Calculations on the etch step (*NH)(*O)2SiF + HF(g) → (*NH)(*O)SiF2 + *OH (HF breaking the Si-O back bond; NH in place of one of the site's O neighbours) on α-cristobalite SiO2(101) at a single-silanol coverage of 4.9 groups/nm² (cell area 1.63 nm²) with rev-vdW-DF2//r²SCAN+rVV10 (remark: r2SCAN+rVV10 missed its lab check on barriers) yield an intrinsic activation barrier (referenced to the adsorbed reactants) of 1.45 eV, a ΔE‡ measured from the separated reactants of 0.82 eV and a reverse barrier of 0.38 eV.
With HSE06-D3(BJ)//r²SCAN+rVV10, we obtain for the reaction SiH4(g) → SiH3* + H* (dissociative adsorption) at the two atoms of one dimer (bare Si and bare Si) on Si(001)-(2×1) with all other surface sites capped by H (2.36 nm² supercell) (remark: r2SCAN+rVV10 missed its lab check on barriers) a transition-state energy relative to the adsorbed state of 0.21 eV, an apparent barrier referenced to separated reactants of -0.20 eV, a reverse barrier of 2.24 eV and an overall barrier height, largest energy difference between any state and a later, higher one of 0.21 eV.